{"compound": "MgCu₂SiO₄", "space_group": "C2/m, #12", "method": "HSE06", "theoretical energy band gap [eV]": 2.80}
{"compound": "AlRuCl₆", "space_group": "R-3m, #166", "system": "under uniaxial strain of -1% in the [0001] direction", "method": "sX-LDA", "remark": "not the ground state", "largest on-site spin moment [μ_B]": 0.976}
{"compound": "Ac₄N₂Te₃", "space_group": "C2/m, #12", "method": "HSE06", "theoretical Eg^dir [eV]": 2.008, "mh* (harmonic average over directions) [m_e]": 1.167}
{"compound": "RuNiZnGa", "space_group": "F-43m", "method": "PBEsol", "remark": "without LO-TO splitting", "highest Γ-point phonon frequency [cm⁻¹]": 239}
{"compound": "Cu₃GaLa₂O₆", "space_group": "C2/m, #12", "method": "PBEsol", "remark": "doubtful: it relaxed to a cell whose proportions differ from the given one's by over 8%", "average volume per atom [Å³ per atom]": 15.2}
{"compound": "Cu₄RuTi₃", "space_group": "P4/mmm, #123", "method": "PBEsol", "density of states within about 0.2 eV of the Fermi energy [states/eV per atom]": 0.497, "spin polarisation near the Fermi level [%]": -5.88, "isotropic shear modulus μ (Hill approximation) [GPa]": 76.78, "Hill-averaged Young's modulus [GPa]": 201.3, "elastic constant C11 [GPa]": 246.2, "elastic constant C12 [GPa]": 164.2}
{"compound": "ScRbO₂", "space_group": "P6₃/mmc, #194", "system": "under 1.5 GPa", "method": "BEEF-vdW", "lowest zone-centre optic mode frequency (negative when imaginary) [cm⁻¹]": 67.90}
{"compound": "MoTiSnS₅Se", "space_group": "Cm, #8", "method": "rVV10", "compression modulus [GPa]": 38}
{"compound": "Ag₅NaPo₂F₂", "space_group": "I4/mmm, #139", "method": "LDA", "density of states within about 0.4 eV of the Fermi energy [states/eV per atom]": 0.182}
{"compound": "AlInBeTeSe₃", "space_group": "P1, #1", "system": "under 6 GPa", "method": "PBEsol", "lowest zone-centre optic mode frequency (negative when imaginary) [cm⁻¹]": 64.80, "average electronic part of the relative permittivity": 8.327, "isotropically averaged refractive index n(λ → ∞)": 2.886}
{"compound": "α-germanium nitride", "system": "under uniaxial strain of -2.4% in the [11-20] direction", "method": "PBEsol", "average volume per atom [Å³ per atom]": 12.3}
{"compound": "Na2LiInBrCl5", "space_group": "P1", "method": "PBEsol", "remark": "doubtful", "mh* (harmonic average over directions) [m_e]": 3.932}
{"compound": "BaPbIn2N2", "space_group": "Imma", "method": "HSE06", "average volume per atom [Å³ per atom]": 22.4}
{"compound": "Ta4W3", "space_group": "I4/mmm", "method": "r²SCAN", "remark": "without LO-TO splitting", "highest Γ-point phonon frequency [cm⁻¹]": 191}
{"compound": "Ru₃Ti₂P₂", "space_group": "R3m, #160", "method": "PET-OMat-S (machine-learned potential)", "remark": "without LO-TO splitting", "highest Γ-point phonon frequency [cm⁻¹]": 312}
{"compound": "Li₅PS", "space_group": "P4/mmm, #123", "system": "under uniaxial strain of +1.6% in the [001] direction", "method": "rMGGAC", "remark": "doubtful: the run may have ended in a false, metastable or unconverged electronic or spin state", "theoretical Eg^dir [eV]": 3.025}
{"compound": "zinc-blende BeS", "space_group": "F-43m", "system": "+1% biaxial strain in the (111) plane", "method": "MACE-MPA-0 (machine-learned potential)", "strain energy [meV per atom]": 2.096, "mean in-plane stress σ∥ (positive = tensile) [GPa]": 2.270}
{"compound": "Ga₃Ca₃Ge₂SbO₁₄", "space_group": "P321, #150", "method": "r²SCAN", "average volume per atom [Å³ per atom]": 12.7}
{"compound": "ScSi₂NbO₈", "space_group": "I-4m2, #119", "method": "TM", "average volume per atom [Å³ per atom]": 10.5}
{"compound": "tI16-B₂CO", "method": "DD-RSH-CAM", "theoretical energy band gap [eV]": 5.04}
{"compound": "HfGeO4", "space_group": "I41/a", "system": "+1.2% biaxial strain in the (001) plane", "method": "r²SCAN", "strain component in the direction normal to (001) [%]": -0.986}
{"compound": "SnZnS₃", "space_group": "R-3, #148", "method": "r2SCAN+D3(BJ)", "remark": "without LO-TO splitting", "highest Γ-point phonon frequency [cm⁻¹]": 366}
{"compound": "B2 MnPd", "space_group": "Pm-3m", "method": "HSE06", "remark": "not the ground state; without LO-TO splitting", "highest Γ-point phonon frequency [cm⁻¹]": 196}
{"compound": "zinc blende mercury telluride", "system": "under biaxial strain of +1.5% in the (110) plane", "method": "PBEsol+SOC", "strain energy [meV per atom]": 3.087, "mean in-plane stress σ∥ (positive = tensile) [GPa]": 1.002}
{"compound": "PdKCsC₂", "space_group": "P3m1, #156", "method": "LDA", "average volume per atom [Å³ per atom]": 24.9}
{"compound": "potassium peroxydicarbonate", "space_group": "R-3c, #167", "method": "SevenNet-0 (machine-learned potential)", "elastic constant C44 [GPa]": 7.71, "Poisson's ratio (Hill)": 0.344, "longitudinal sound velocity vl (polycrystalline) [km s⁻¹]": 3.824, "vt (polycrystal) [km s⁻¹]": 1.867, "elastic Debye temperature θD [K]": 237.1}
{"compound": "CuIrLaCa", "space_group": "Amm2, #38", "method": "HSE06", "average volume per atom [Å³ per atom]": 23.8}
{"compound": "AlCdCuSe₃", "space_group": "Cm, #8", "system": "with the lattice vectors of CuCdAlS₃", "method": "r²SCAN", "theoretical Eg^dir [eV]": 1.266}
{"compound": "FeMn₂", "space_group": "C2/c, #15", "method": "WC", "density of states within about 0.2 eV of the Fermi energy [states/eV per atom]": 1.084}
{"compound": "NbVW2", "space_group": "Fm-3m", "method": "PET-OMAD-S (machine-learned potential)", "ΔEf [eV atom⁻¹]": -0.01}
{"compound": "ZnLaSi", "space_group": "P-6m2, #187", "system": "(0001) plane strained biaxially by +3%, remaining dimensions unchanged", "method": "r²SCAN", "density of states within about 0.2 eV of the Fermi energy [states/eV per atom]": 0.620, "average Fermi velocity [10⁵ m/s]": 3.663, "strain energy [meV per atom]": 25.81, "mean in-plane stress σ∥ (positive = tensile) [GPa]": 5.701}
{"compound": "Al₂GaZn₂", "space_group": "P2/m, #10", "method": "PBEsol", "remark": "doubtful: it relaxed to a cell whose proportions differ from the given one's by over 8%", "density of states within about 0.2 eV of the Fermi energy [states/eV per atom]": 0.325, "intraband plasma frequency ωp (isotropic average) [eV]": 10.16, "⟨ρλ⟩ (orientational average) [10⁻¹⁶ Ω m²]": 6.841}